Computed values

Q: What does r2SCAN+rVV10 give for a free-standing (011) film of 8 cation layers cut from non-polar orthorhombic (Pbcn) HfO2 (indexed on a 4.9 × 5.7 × 5.2 Å cell, with 3 H2O taken up on each face per 38 Å² cell) (remark: not checked against measurements)?
A: The energy with respect to the bulk monoclinic (P21/c) phase and isolated H2O at 0 K is 86.5 meV per cation and the energy of the parent bulk crystal relative to the bulk monoclinic (P21/c) phase is 120.4 meV per cation.